{"formula": "Na3Mn2SbO6", "sg": "C2/m, #12", "case": "Pb-on-Mn substitution, 1 in every 6 substituted", "xc": "r2SCAN+rVV10", "theoretical max. energy gap near EF [eV]": 1.644, "theoretical energy separation between the highest filled and lowest empty states [eV]": 1.644}
{"formula": "La2RuNi3", "sg": "R-3m, #166", "case": "Ca-on-La substitution, 1 in every 8 substituted", "xc": "DFT-PBEsol", "ΔE_sub [eV]": 0.62}